DD-PBE0 predicts that interstitial H in amorphous In2O3 (180-atom sample no. 6, Fermi level at the conduction band minimum, against ½H2) (remark: a learned potential made the glass; the activation energy is too high, to judge by measurements) has a sum of the lowest formation energy and the long-range migration barrier, charge +1 of 0.04 eV.
scalar-relativistic r2SCAN predicts that the isolated neutral Ga–Y diatomic system (lowest state found, V(r)/(Z_1Z_2e²/4πε_0r)) (remark: not checked against measurements) has a screening function of the repulsive pair potential at 2.2 Å of -2.11e-05 and a screening function of the repulsive pair potential at 2.4 Å of -0.000163.
ωB97M-V//PBE0-D3(BJ) predicts that the gas-phase reaction B(NEtMe)3 + NH3 → B(NH2)(NEtMe)2 + HNEtMe (remark: not checked against measurements; the barrier from the reactants' complex may be much higher) has a one-step activation enthalpy at 298 K relative to the separated reactants of 117.9 kJ mol⁻¹, a ΔG^‡ at 298 K, 1 bar for one step, referenced to isolated reactants of 165 kJ mol⁻¹, a ΔG^‡ at 500 K, 1 bar for one step, referenced to isolated reactants of 196 kJ mol⁻¹ and a ΔG^‡ at 700 K, 1 bar for one step, referenced to isolated reactants of 227 kJ mol⁻¹.
transition-state theory with Eckart tunneling on PW6B95-D3(BJ)//ωB97X-D3(BJ) gives the gas-phase abstraction AlH(CH3)2 + NH2 → AlH(CH2)(CH3) + NH3 (remark: overstated, as the saddle lies below the reactants) a log10 of the bimolecular rate constant in cm³/(molecule·s) at 100 °C (high-pressure limit) of -9.6, a log10 of the bimolecular rate constant in cm³/(molecule·s) at 200 °C (high-pressure limit) of -10.2, a log10 of the bimolecular rate constant in cm³/(molecule·s) at 300 °C (high-pressure limit) of -10.6 and a log10 of the bimolecular rate constant in cm³/(molecule·s) at 400 °C (high-pressure limit) of -10.9.
LC-ωPBE-D3(BJ)/SMD//B3LYP-D4 gives the solution reaction H₂O₂ + Mo(O)₂(OH)(OMo(O)₂(OH)) → Mo(O)₂(OH)₂ + Mo(O)₂(OH)(OOH) (solvent: water) (un-ionized molecules at 1 M in pure water, without explicit solvation) (remark: checked against only a few measurements) a reaction Gibbs energy ΔrG at 25 °C of 24.3 kJ mol⁻¹.
r2SCAN+rVV10 gives interstitial W in In₃AlAs₄ in P4̄3m (atomically ordered alloy) (remark: this charge state isn't settled) a Bader charge of the W atom in charge state +4 of 0.81 e and a Bader charge of the W atom in charge state +2 of 0.52 e.
PBE0-D3(BJ)//ωB97X-D3(BJ) predicts that the gas-phase dissociative ionization e⁻ + MoCp2Cl2 → MoCpCl2 + Cp⁺ + 2 e⁻ (remark: not checked against measurements) has a 0 K thermochemical threshold energy of 10.70 eV.
LAK gives Ni₁₃In₉ in C2/m (crystal structure from r²SCAN, cell edges b, c, a in order of increasing length) a mean Fermi velocity vF of 3.31 ×10⁵ m/s.
B3LYP-D4/C-PCM with no outer waters gives [Fe(NH₃)₃(OH)(H₂O)₂]²⁺(aq) (octahedral structure, 2S + 1 = 6) an O–H bond length for the most positively charged H of 0.972 Å, a zero-point energy of 460.9 kJ mol⁻¹ and a coordination number of Fe of 6.
HSE06-D3(BJ)//r2SCAN+rVV10 gives the reaction O-H* + SiMe2(NMe2)2 → O-SiMe2(NMe2)* + HNMe2 (SiMe2(NMe2)2 = bis(dimethylamino)dimethylsilane) on methylated amorphous SiO2 (a model of SiOCH), with 2.8 Si-CH3 and 1.4 OH per nm² (1.45 nm² cell) (remark: not checked against measurements; one patch of a glass that a learned potential made; the slab may have a lower form) a reaction energy from the separated reactants to the adsorbed products of -1.64 eV, a ΔE_rxn (separated reactants → separated products) of -1.18 eV and a desorption energy E_des of the gas-phase product of 0.47 eV.
r2SCAN-D4//ωB97X-D3(BJ) gives gaseous EtC≡CEt (name: 3-hexyne) (remark: this method's mean absolute error is over its lab check's limit) a VIE of 9.00 eV.
RPBE//rev-vdW-DF2 gives cyclo-C(CHCH₂)CHCHCHCH adsorbed on Ir(111) (remark: the same calculation in rev-vdW-DF2 missed its lab check) a formation energy relative to CH₄(g) and H₂(g) of 7.82 eV.
HSE06 on r2SCAN geometries gives an O atom (bonded to 1 In, 1 Ga and 1 Zn; to 1 Ga and 2 Zn without the defect; 2.86 Å from the defect) at interstitial H (charge -1; as H on metal; nearest metals Zn at 1.7 Å, Ga at 1.8 Å, Ga at 3.0 Å, Zn at 3.3 Å and Ga at 3.3 Å) in a-InGaZnO₄ model prepared by cooling at 3 K/ps (remark: such values missed their lab check; a learned potential made the glass; usually not the lowest form at this charge; includes a lasting rearrangement of the glass; the sign means little, as η is near 1) a ¹⁷O quadrupole coupling C_Q (eQV_zz/h) of 2.85 MHz.
RPBE predicts that atomic hydrogen adsorbed on the clean (110) facet of Mo (at an adsorbate coverage of 0.89 per square nanometre) (remark: the same calculation in r2SCAN+rVV10 missed its lab check) has a binding energy to the surface (negative if bound) of -2.88 eV and an adsorption energy referenced to half a gas-phase H₂ molecule of -0.59 eV.
r2SCAN ΔSCF on HSE06 geometries gives a Hf atom (bonded to 5 O at 2.04 to 2.21 Å and 1 Si at 2.93 Å; 1.9 Å from the defect's centre; 2.5 Å into the amorphous HfO2 from the interface) at an O vacancy (charge 0; 0.9 Å into the amorphous HfO2 from the interface) in a stack of HfO₂ on (001) silicon (remark: atoms' shifts narrowly missed their lab check; one small model of the interface; the frozen core made Hf's shifts 21% too large in test molecules) a Hf 4f chemical shift from the average binding energy in the bulk-like region of the amorphous HfO₂ in the absence of the defect of -0.24 eV.
r2SCAN-D4//ωB97X-D3(BJ) gives gaseous Mn(allyl) (name: (allyl)manganese) (remark: the quintet is spin-contaminated, so the true gap may differ much) a spin-state electronic energy gap (quintet minus septet) of 0.69 eV.